First-principles data

Cs$_{2}$BaI$_{4}$ [C2/m, No. 12], neutral missing cesium atom, 28-site supercell
functional: DFT (LDA)
remark: doubtful
total magnetic moment per cell: 0.498 Bohr magnetons
maximum spin magnetic moment on a single atom: 0.064 Bohr magnetons

CsHgAlF$_{6}$ [P312, No. 149], neutral missing fluorine atom, 27-site supercell
functional: DFT (r2SCAN)
total magnetic moment per cell: 1 Bohr magnetons
maximum spin magnetic moment on a single atom: 0.293 Bohr magnetons

Cd$_{5}$ZnS$_{3}$Se$_{3}$ [Cm, No. 8], neutral missing cadmium atom (site 4 of 5), 24-site supercell
functional: vdW-DF2
remark: doubtful: the moment doesn't fit the electron count, so bands are partly filled on this k-mesh
total magnetic moment per cell: 1.266 Bohr magnetons
maximum spin magnetic moment on a single atom: 0.155 Bohr magnetons

Cd3ZnSe3Te [Pmm2], neutral Cd vacancy (site 3 of 3), 32-atom cell
functional: DFT (LDA)
remark: doubtful
total magnetic moment per cell: 0.329 Bohr magnetons
maximum spin magnetic moment on a single atom: 0.048 Bohr magnetons

MgZn$_{6}$Se$_{5}$Te$_{2}$ [R3m, No. 160], gold replacing zinc (site 2 of 6), 1 in every 18 substituted
functional: DFT-PBEsol
remark: doubtful: the moment doesn't fit the electron count, so bands are partly filled on this k-mesh
total magnetic moment per cell: 0.555 Bohr magnetons
maximum spin magnetic moment on a single atom: 0.070 Bohr magnetons

Cd$_{2}$HgS$_{2}$Te [I$\bar{4}$m2, No. 119], antimony replacing tellurium, 1 in every 5 substituted
functional: DFT (r2SCAN)
total magnetic moment per cell: 1 Bohr magnetons
maximum spin magnetic moment on a single atom: 0.249 Bohr magnetons

HgTeSe$_{2}$, antimony replacing selenium in a sheet, 1 in every 24 substituted
functional: DFT (r2SCAN)
total magnetic moment per cell: 1 Bohr magnetons
maximum spin magnetic moment on a single atom: 0.100 Bohr magnetons

As$_{2}$Se$_{3}$ [C2/m, No. 12], tungsten replacing arsenic (3-fold site), 1 in every 12 substituted
functional: DFT (LDA)
remark: doubtful: the moment doesn't fit the electron count, so bands are partly filled on this k-mesh
total magnetic moment per cell: 2.326 Bohr magnetons
maximum spin magnetic moment on a single atom: 1.147 Bohr magnetons

rhombohedral Ba$_{2}$BiTaO$_{6}$, palladium replacing bismuth, 1 in every 4 substituted
functional: r2SCAN+rVV10
remark: doubtful: the moment doesn't fit the electron count, so bands are partly filled on this k-mesh
total magnetic moment per cell: 1.75 Bohr magnetons
maximum spin magnetic moment on a single atom: 1.260 Bohr magnetons

Sc$_{7}$NiI$_{12}$ [R$\bar{3}$, No. 148], neutral missing iodine atom (site 1 of 2), 40-site supercell
functional: hybrid DFT (HSE06)
total magnetic moment per cell: 3 Bohr magnetons
maximum spin magnetic moment on a single atom: 0.766 Bohr magnetons

Bi$_{2}$SSe$_{2}$ [C2/m, No. 12], germanium replacing bismuth, 1 in every 14 substituted
functional: r2SCAN+rVV10
total magnetic moment per cell: 0.926 Bohr magnetons
maximum spin magnetic moment on a single atom: 0.139 Bohr magnetons

Rb$_{3}$LaCl$_{6}$ [R$\bar{3}$, No. 148], neutral missing rubidium atom (site 2 of 2), 30-site supercell
functional: DFT (r2SCAN)
remark: doubtful
total magnetic moment per cell: 1 Bohr magnetons

wurtz-stannite MgCu$_{2}$SiS$_{4}$, niobium replacing copper, 1 in every 8 substituted
functional: WC
total magnetic moment per cell: 3.998 Bohr magnetons
maximum spin magnetic moment on a single atom: 1.899 Bohr magnetons

Sn$_{2}$TiO$_{4}$ [P4$_{2}$/mbc, No. 135], manganese replacing tin, 1 in every 8 substituted
functional: DFT (r2SCAN)
total magnetic moment per cell: 5 Bohr magnetons
maximum spin magnetic moment on a single atom: 4.067 Bohr magnetons

akimotoite (MgSiO$_{3}$), hafnium replacing magnesium, 1 in every 14 substituted
functional: AM05
total magnetic moment per cell: 1.999 Bohr magnetons

CoPtF6 [R-3], Ni substituting for Co, 1 in 4
functional: WC
total magnetic moment per cell: 11 Bohr magnetons
maximum spin magnetic moment on a single atom: 2.658 Bohr magnetons

MgMnC$_{2}$O$_{6}$ [R$\bar{3}$, No. 148], sulfur replacing oxygen, 1 in every 18 substituted
functional: DFT (LDA)
total magnetic moment per cell: 15 Bohr magnetons
maximum spin magnetic moment on a single atom: 4.595 Bohr magnetons

ThNAt [P4/nmm, No. 129], neutral missing nitrogen atom, 24-site supercell
functional: r2SCAN+D3(BJ)
total magnetic moment per cell: 1 Bohr magnetons
maximum spin magnetic moment on a single atom: 0.071 Bohr magnetons

KBaCoH$_{6}$ [F$\bar{4}$3m, No. 216], neutral missing potassium atom, 36-site supercell
functional: r2SCANh
total magnetic moment per cell: 1 Bohr magnetons

ilmenite-type ZnGeO$_{3}$ [R$\bar{3}$, No. 148], iron replacing zinc, 1 in every 8 substituted
functional: DFT (LDA)
total magnetic moment per cell: 4.074 Bohr magnetons
maximum spin magnetic moment on a single atom: 3.556 Bohr magnetons

ScAlO$_{3}$ perovskite [Pnma, No. 62], barium replacing scandium, 1 in every 8 substituted
functional: DFT (LDA)
total magnetic moment per cell: 0.991 Bohr magnetons
maximum spin magnetic moment on a single atom: 0.194 Bohr magnetons

M-YTaO4 [C2/c], Ca substituting for Ta, 1 in 4
functional: optB86b-vdW
total magnetic moment per cell: 3.001 Bohr magnetons
maximum spin magnetic moment on a single atom: 0.507 Bohr magnetons

In$_{2}$GaN$_{3}$ [P31m, No. 157], neutral missing indium atom (site 2 of 2), 36-site supercell
functional: DFT (LDA)
remark: doubtful: the moment doesn't fit the electron count, so bands are partly filled on this k-mesh
total magnetic moment per cell: 2.847 Bohr magnetons
maximum spin magnetic moment on a single atom: 0.560 Bohr magnetons

Sn$_{2}$CN$_{2}$O [Pccn, No. 56], bromine replacing oxygen, 1 in every 8 substituted
functional: DFT (r2SCAN)
total magnetic moment per cell: 1 Bohr magnetons
maximum spin magnetic moment on a single atom: 0.070 Bohr magnetons

beta-Ga$_{2}$Se$_{3}$ [Cc, No. 9], cobalt replacing gallium (site 2 of 2), 1 in every 12 substituted
functional: DFT-PBEsol
total magnetic moment per cell: 2 Bohr magnetons
maximum spin magnetic moment on a single atom: 1.583 Bohr magnetons

CuCoNiO$_{4}$ [Imma, No. 74], neutral missing copper atom, 28-site supercell
functional: r2SCAN+rVV10
total magnetic moment per cell: 1 Bohr magnetons
maximum spin magnetic moment on a single atom: 0.583 Bohr magnetons

MnTe [I$\bar{4}$m2, No. 119], antimony replacing tellurium, 1 in every 16 substituted
functional: DFT (r2SCAN)
remark: doubtful: the cells may be in different spin or electronic states, so their differences needn't come from the stated change
total magnetic moment per cell: 0.000 Bohr magnetons

YGaAl6N8 [P-42m], neutral Cu interstitial, 32-atom cell
functional: hybrid DFT (HSE06)
remark: doubtful
total magnetic moment per cell: 0.000 Bohr magnetons
maximum spin magnetic moment on a single atom: 0.000 Bohr magnetons

TaP [I4$_{1}$md, No. 109], manganese replacing tantalum, 10% Mn-doped
functional: mBEEF
remark: doubtful: the moment doesn't fit the electron count, so bands are partly filled on this k-mesh
total magnetic moment per cell: 2.328 Bohr magnetons
maximum spin magnetic moment on a single atom: 3.407 Bohr magnetons

Nb3Ir [Pm-3n], Mn substituting for Nb, 1 in 24
functional: DFT-PBEsol
remark: doubtful
total magnetic moment per cell: 1.967 Bohr magnetons

Cs$_{2}$NiCl$_{5}$ [I4mm, No. 107], neutral missing chlorine atom (site 1 of 2), 32-site supercell
functional: r2SCAN+rVV10
total magnetic moment per cell: 3 Bohr magnetons
maximum spin magnetic moment on a single atom: 0.953 Bohr magnetons

AuBiO2 [C2/m], neutral Bi-on-Au antisite (site 2 of 2), 32-atom cell
functional: DFT (r2SCAN)
total magnetic moment per cell: 1.999 Bohr magnetons